LaNiGa (P63/mmc) was studied in r²SCAN, where its electronic density of states near the Fermi level (within about 0.4 eV) equals 0.902 states/eV per atom.